Task: estimate the HSE06+D3(BJ) result for the H interstitial near the amorphous HfO₂/monolayer WSe₂ interface (0.3 Å into the monolayer WSe2 from interface 1, bonded to 1 O at charge +1, bonded to 1 Hf at charge -1) (remark: one site in one model; one charge is only metastable; this method missed its lab check).
Answer: (+1/0) charge transition level above the VBM of monolayer WSe₂ 3.19 eV, E_CBM(monolayer WSe₂) − ε(+1/0) -1.44 eV, (+1/0) charge transition level above the VBM of amorphous HfO₂ 5.55 eV, CTL (+1/0) depth below the a-HfO₂ CBM 0.00 eV, (0/-1) charge transition level above the VBM of monolayer WSe₂ -0.01 eV and E_CBM(monolayer WSe₂) − ε(0/-1) 1.76 eV

Task: estimate the HSE06 result for Ge_3≡Ge• + NH₂ near the GeO₂/Ge(001) interface (0.8 Å into the Ge from interface 1) (remark: one site in one model; shallow levels aren't counted; a lower structure may be missing).
Answer: equilibrium charge state for any Fermi level position in the Ge gap 0.00 e

Task: estimate the rev-vdW-DF2 result for the band of the Si-O stretch of OH bonded to Si (mixed with the motion of the slab's own bonds; 2 modes per cell) at the reacting site after the step O-MoCl4* + SiH4 → O-MoHCl3* + SiH3Cl (earlier: MoCl5 binds at O-H and loses Cl as HCl) on SiO₂(101) (α-cristobalite, 4.9 single silanols/nm²) (1.6 nm² cell) (remark: not checked against measurements; the product may have lower forms).
Answer: per-cell infrared absorption intensity for light polarized normal to the surface 19 km/mol

Q: What does rev-vdW-DF2 give for Ir(acac)(CO)₂(a) → Ir(CO)₂(a) + acac(a) on H-covered Ir(211), 5.5 H per nm² (1.82 nm² cell, acac: acetylacetonate) (remark: this method missed its lab check on clean surfaces' barriers)?
A: The apparent activation energy relative to the gas-phase reactant is -2.59 eV and the change in transition-state energy from the clean surface, with both energies relative to the gas is 1.71 eV.

Q: What does HSE06 ΔSCF on r²SCAN+rVV10 geometries give for a C atom (in C5H12CuSi; bonded to 2 H, C and Cu) of the adsorbed product of the step O-H* + Cu(hfac)(vtms) → O-Cu(vtms)* + Hhfac (vtms = vinyltrimethylsilane) on hydroxylated monoclinic HfO₂(1̄11) surface (2.3 terminal OH/nm², 2.3 bridging OH/nm²) (coverage 0.76 per nm²) (remark: its lab check passed, but had no case like this; the product may have lower forms)?
A: The EB(C 1s) (adsorbate-free surface E_vac = 0, calibrated to one experimental line) is 289.98 eV.

Task: estimate the PBEsol on HSE06 geometries result for the Zr_Al–Ti_Al pair in aluminum nitride (AlN) (charge 0, spin 1, about Cs symmetry, nucleus: Al with 4 N at 1.88 to 1.91 Å, 3.02 Å from the atom with the most spin, mean of 2 alike) (remark: the ground state is unsure; the isotropic part lacks core polarization).
Answer: ²⁷Al Fermi contact coupling A_iso 5.77 MHz and ²⁷Al dipolar hyperfine coupling b (A∥ = a_iso + 2b) 0.48 MHz

Task: estimate the LAK on r²SCAN geometries result for a Ga atom (bonded to 5 O; 3.70 Å from the defect) at an O vacancy with one H 3.1 Å away (charge -1; as H on metal; the missing O was bonded to 3 Ga; the metals nearest to the vacant site are Ga at 1.6 Å, Ga at 2.3 Å, Ga at 2.6 Å, Ga at 3.0 Å and Zn at 3.2 Å) in In-Ga-Zn oxide (amorphous, 1:4:1 metal atomic ratio) (remark: such values missed their lab check; a learned potential made the glass; it may ionize in a larger cell; metals trap two of the electrons, and in HSE06 such forms are almost never as stable as charge +1; includes a lasting rearrangement of the glass).
Answer: ⁷¹Ga quadrupolar coupling constant C_Q 14.2 MHz

Q: What does r2SCAN give for wz-ZnS with a cation-site Ca concentration of 25% (stress-free, one quasi-random Zn36Ca12S48 cell, single domain) (remark: not checked against measurements)?
A: The C11 is 71 GPa, the C12 is 36 GPa, the C13 is 37 GPa, the C33 is 74 GPa and the C44 is 19 GPa.

Q: What does r2SCAN give for a Zn atom (neighbours O at 1.96, 1.99 and 2.04 Å; H at 1.67 Å; nearest metal Zn at 2.83 Å; 1.67 Å from the defect) at an O vacancy holding two H (charge 0; as two H on metals; the missing O was bonded to 4 Zn; nearest metals Zn at 1.7 Å, Zn at 2.0 Å, Zn at 2.5 Å, Zn at 3.1 Å and Zn at 3.4 Å) in amorphous oxide of In and Zn in the atomic ratio 1:3 (remark: such values missed their lab check; a learned potential made the glass; includes a lasting rearrangement of the glass)?
A: The ⁶⁷Zn quadrupolar coupling constant C_Q is -8.1 MHz and the asymmetry parameter of the nuclear quadrupole interaction is 0.62.

Q: What does harmonic transition-state theory on RPBE//rev-vdW-DF2 give for the reaction Pt(CH3)3(Cp)* + H* → Pt(CH3)3* + CpH* on Pt(111) (remark: only an estimate, as no saddle converged)?
A: The log10 of the forward rate constant in s⁻¹ at 200 °C, per site at unit coverages is 5.6, the log10 of the forward rate constant in s⁻¹ at 300 °C, per site at unit coverages is 7.0, the log10 of the forward rate constant in s⁻¹ at 400 °C, per site at unit coverages is 8.1 and the lg(k_rev/s⁻¹) at 300 °C, site-normalised, unit coverages is -6.2.

Task: estimate the LAK on r²SCAN geometries result for an H atom (of a hydroxyl; nearest O at 1.007 and 1.56 Å; its O has Ga at 1.89 Å (which has 4 O), Zn at 2.02 Å (4 O), Zn at 2.20 Å (5 O)) at interstitial H (charge +1; as a hydroxyl; nearest metals Ga at 2.4 Å, Zn at 2.5 Å, Zn at 2.5 Å, Ga at 2.6 Å and Ga at 2.8 Å) in amorphous oxide of Ga and Zn in the atomic ratio 5:1 (remark: such values missed their lab check, which had only other elements; a learned potential made the glass).
Answer: C_Q (e²qQ/h) of ²H 0.169 MHz and asymmetry parameter of the nuclear quadrupole interaction 0.04

Task: estimate the HSE06 on r²SCAN geometries result for cubic SrTiO₃ (Pm-3m) containing 2.1×10²¹ cm⁻³ substitutional Ta on Ti sites (12.5% site fraction) (periodic array of neutral dopants, at the undoped r2SCAN lattice, no spin-orbit coupling) (remark: not checked against measurements; forms that distort the whole host were lower).
Answer: ΔE_VBM (doped minus undoped, host cores aligned) -0.185 eV, VBM spectral weight 100 %, projection of the VBM state onto Ta 0.0 %, EC(doped) − EC(undoped) with the host cores aligned -0.004 eV, unfolded weight at the conduction band edge Ec 94 % and Ta contribution to the conduction band minimum 11 %

Q: What does DD-PBE0 on HSE06 geometries give for the Sb_Si–Au_Si pair in silicon (Si) (charge +1, spin 1/2, about Cs symmetry, nucleus: Si with 4 Si at 2.35 to 2.36 Å, 3.77 Å from the atom with the most spin, mean of 2 alike) (remark: the ground state is unsure)?
A: The Voronoi spin population of the atom is 0.032 electrons.

Q: What does HSE06 on r²SCAN geometries give for a Zn atom (bonded to 3 O and 1 H; to 4 O without the defect; 1.88 Å from the defect) at an O vacancy holding two H (charge +2; as one H on metal and a hydroxyl; the missing O was bonded to 1 In and 2 Zn; nearest metals Zn at 1.9 Å, Zn at 2.0 Å, In at 2.1 Å, In at 3.3 Å and Ga at 3.4 Å) in In-Ga-Zn oxide (amorphous, 3:1:2 metal atomic ratio) (remark: such values missed their lab check; a learned potential made the glass)?
A: The ⁶⁷Zn quadrupolar coupling constant C_Q is 18.9 MHz.

Q: What does LAK on r²SCAN geometries give for an H atom (neighbours Ga at 1.70 Å (which has 2 O), In at 2.14 Å (5 O); nearest O at 2.39 and 2.70 Å) at an O vacancy holding one H (charge -1; as H on metal; the missing O was bonded to 3 In and 1 Ga; nearest metals Ga at 1.5 Å, In at 2.4 Å, In at 2.4 Å, In at 2.5 Å and Ga at 3.6 Å) in amorphous oxide of In and Ga in the atomic ratio 1:1 (remark: such values missed their lab check, which had only other elements; a learned potential made the glass; it may ionize in a larger cell; metals trap two of the electrons, and in HSE06 such forms are almost never as stable as charge +1)?
A: The C_Q (e²qQ/h) of ²H is 0.057 MHz and the asymmetry parameter of the nuclear quadrupole interaction is 0.12.

Q: What does HSE06 give for the point defect Mn_B in zinc-blende boron nitride (charge +1, spin 1/2, about D2d symmetry, nucleus: B with 4 N at 1.54 to 1.57 Å, 2.61 Å from the atom with the most spin, mean of 4 alike) (remark: in a test radical the isotropic part was over 25% off the all-electron value)?
A: The ¹¹B Fermi contact term A_iso is 13.3 MHz and the A_dip(¹¹B) (A∥ = A_iso + 2A_dip) is 2.04 MHz.

Q: What does r²SCAN+rVV10 give for the etch reaction 1/2 Ga2O3(s) + 3 HCl(g) + en(g) → GaCl3(en)(g) + 1.5 H2O(g) (en = ethylenediamine) of Ga₂O₃ (bulk) (C2/m)?
A: The overall reaction energy per atom removed is -1.65 eV.

Q: What does PBE0-D3(BJ)/SMD//B3LYP-D4 give for the aqueous cleavage of the Si-N bond of Si(NHSiH3)(NH2)2-NHSiH3 (a cluster model of silicon nitride) by HF with HCl (3 further explicit waters, etchant at 1 mol/L, its parts already together, associative path) (remark: this method missed its lab check; the change with temperature is unreliable; probably overstates the barrier, as another protonated group would leave first; ωB97M-V's Si-N barriers are far below those from measured etch rates)?
A: The log10 of the reaction rate per bond in 1/s from the Eyring equation at 80 °C with the preassociated etchant complex at 1 M is 5.3.

Task: estimate the ωB97X-D3(BJ) result for the gas-phase proton-transfer reaction Hf(CH₃O)₄ + HI → Hf(CH₃O)₃I + CH₃OH.
Answer: reaction entropy ΔSr (298 K, 1 bar) 12.6 J/(mol K) and ZPE contribution to the enthalpy of reaction 15.5 kJ/mol

Q: What does binary-encounter-Bethe (BEB) theory on G0W0 levels//ωB97X-D3(BJ) give for gaseous AsMe2(OiPr) (name: isopropoxydimethylarsine) (remark: not checked against measurements)?
A: The electron ionization (EI) cross-section peak energy is 72 eV.

Q: What does ωB97M-V//ωB97X-D3(BJ) give for the gas-phase dissociative ionization e⁻ + NbF5(NCMe) → NbF4(NCMe)⁺ + F + 2 e⁻ (NCMe: acetonitrile) (remark: not checked against measurements)?
A: The minimum energy thermochemically required for the reaction at 0 K is 12.14 eV.

Task: estimate the ωB97M-V//ωB97X-D3(BJ) result for the gas-phase abstraction Al(CH3)3 + O → Al(CH2)(CH3)2 + OH.
Answer: 298 K reaction enthalpy -19.1 kJ/mol, free enthalpy of reaction ΔrG at 100 °C and 1 bar -31.1 kJ/mol, free enthalpy of reaction ΔrG at 200 °C and 1 bar -34.9 kJ/mol, free enthalpy of reaction ΔrG at 300 °C and 1 bar -38.9 kJ/mol and free enthalpy of reaction ΔrG at 400 °C and 1 bar -42.9 kJ/mol

Task: estimate the PBEsol result for iron diffusing through bulk copper (remark: the same calculation in r2SCAN missed its lab check).
Answer: ΔE_sub of Fe relative to the most stable Fe state there 0.00 eV and energy of substitutional Fe paired with an Cu-site vacancy, relative to the lowest-energy Fe state there 1.24 eV

Task: estimate the HSE06//r²SCAN+rVV10 result for Ge(111), with one Cl on each top Ge atom, after adsorbing 21.7 O per nm² (1.25 nm² cell) (remark: a rebuilt layer, which a real surface needn't reach; r2SCAN+rVV10 missed its lab check on level shifts).
Answer: valence-band maximum (VBM) of the upper half-slab on the absolute vacuum scale -6.60 eV and CBM of the slab's upper half vs. vacuum -3.92 eV

Task: estimate the LAK ΔSCF on r²SCAN geometries result for a Ti atom (bonded to 5 N at 2.05 to 2.13 Å; 2.2 Å from the defect's centre; 4.2 Å into the electrode from the electrode's outer plane against the amorphous HfO2) at an N vacancy (4.2 Å into the electrode from the electrode's outer plane against the amorphous HfO2) in a stack of a-HfO₂ and a-SiO₂ between two TiN(001) electrodes (+1.7 O/nm²) (remark: atoms' shifts narrowly missed their lab check; one small model of the interface; the stack has a lower, rebuilt form).
Answer: Ti 2p3/2 CEBE (zero at EF, scale calibrated to one measured line) 454.77 eV and EB(Ti 2p) − mean EB(Ti 2p, defect-free electrode interior) -0.23 eV

Q: What does binary-encounter-Bethe (BEB) theory on G0W0 levels//ωB97X-D3(BJ) give for gaseous GeMe2(NH2)2 (name: diaminodimethylgermane) (remark: not checked against measurements)?
A: The total EI cross section (10 eV) is 0.118 Å², the total EI cross section (12 eV) is 0.729 Å², the total EI cross section (15 eV) is 2.33 Å², the total EI cross section (20 eV) is 5.94 Å², the total EI cross section (30 eV) is 11.0 Å² and the total EI cross section (50 eV) is 15.0 Å².

Task: estimate the RPBE result for Mn diffusion along the Σ7 (21-30)[0001] symmetric tilt grain boundary in hcp Ru (remark: the same calculation in r2SCAN missed its lab check).
Answer: ΔE_sub of Mn relative to the most stable Mn state there 0.00 eV, energy of substitutional Mn paired with an Ru-site vacancy, relative to the lowest-energy Mn state there 1.06 eV and Mn interstitial(cy) energy relative to the Mn ground-state configuration there 0.76 eV

Q: What does harmonic transition-state theory on r²SCAN+rVV10//rev-vdW-DF2 give for the reaction Ni(CH2CHCH2)(Cp)* → Ni(CH2CHCH2)* + (Cp)* on Al/Ni-terminated NiAl(110) precovered with 2.1 CH3CH(CH2)CH3 per nm² (0.94 nm² cell) (remark: the same calculation in rev-vdW-DF2 missed its lab check on clean surfaces' barriers; DFT didn't follow the whole path; may be too fast, as any rise to the separated fragments isn't counted)?
A: The log10 of the forward rate constant in s⁻¹ at 200 °C is 3.0, the log10 of the forward rate constant in s⁻¹ at 300 °C is 4.6, the log10 of the forward rate constant in s⁻¹ at 400 °C is 5.8 and the log10(reaction probability per collision from the gas) at 300 °C, site blocking by the layer ignored is -5.5.

Q: What does r²SCAN+rVV10 give for an adsorbed Re 2-mer on clean rutile-type TiO₂(110) (unreacted with the surface) (remark: this method missed its lab check; the heaped form may be barely stable, or a saddle; depends on the slab's thickness)?
A: The energy of the heaped or upright form relative to the flat-lying form is 1.65 eV.

Q: What does r2SCAN give for an added Al atom (bonded to 1 O at 1.82 Å and 7 W at 2.65 to 3.05 Å; in the electrode's outer plane) at Al on W's site (in the electrode's outer plane) in a stack of W(110)/a-HfO₂/W(110) stack with 6.2 extra O atoms per nm² (remark: one small model of the interface; the stack has a lower, rebuilt form)?
A: The ground-state atoms-in-molecules (AIM) charge on Al is 1.84 e.

Task: estimate the r²SCAN with HSE06 band edges result for Mn on Al's site in Ga7AlAs8 (F-43m) (an ordered alloy) (remark: spin-orbit coupling matters here, and is left out; less sure for a partly filled d or f shell; this method missed its lab check).
Answer: acceptor ionization energy (-1/0) 0.28 eV and transition level ε(-1/0) measured down from the CBM 1.21 eV

Q: What does RPBE on rescaled r²SCAN geometries give for a freestanding 1.06-nm-thick (011̄2)-oriented thin film of Pt₂Al₃ (No. 164) (15 atomic layers) (remark: not checked against measurements)?
A: The energy per atom relative to the bulk crystal at 0 K is 0.261 eV/atom and the excess energy normalized by the nominal surface area at 0 K is 1.35 J m-2.